First-principles data

With detailed balance with unit sticking on r2SCAN+rVV10//rev-vdW-DF2, we obtain for Al(dmap)(CH3)2 adsorbed on Al/Cu-terminated η2-CuAl(001) (axes b < c < a) (dmap: 1-dimethylamino-2-propoxide) (remark: the same calculation in rev-vdW-DF2 missed its lab check on binding energies) a lg(k<sub>des</sub>/s⁻¹) at T = 200 °C of -2.8, a lg(k<sub>des</sub>/s⁻¹) at T = 300 °C of 1.1 and a lg(k<sub>des</sub>/s⁻¹) at T = 400 °C of 3.8.
Calculations on the decomposition of SiIOCH(CH<sub>3</sub>)<sub>2</sub>* into CH<sub>3</sub>CH(CH<sub>3</sub>)O* + SiI* on the Si-terminated (021) facet of TiSi<sub>2</sub> in the C49 structure (cell axes a < c < b) with harmonic transition-state theory on r2SCAN+rVV10//rev-vdW-DF2 (remark: the same calculation in rev-vdW-DF2 missed its lab check on barriers) yield a log10(k<sub>f</sub>/s⁻¹) at 200 °C of 7.7, a log10(k<sub>f</sub>/s⁻¹) at 300 °C of 8.6, a log10(k<sub>f</sub>/s⁻¹) at 400 °C of 9.1 and a lg(k<sub>rev</sub>/s⁻¹) at 300 °C, site-normalised, unit coverages of 2.3.